DFT results

Ag4Zn2Si2Se5S3 (space group P1) was studied in HSE06 hybrid DFT (remark: doubtful: it includes the strain energy of another functional's geometry), where its energy of mixing from Ag2ZnSiS4 and Ag2ZnSiSe4 in the Pc structure equals -0.368 meV/atom.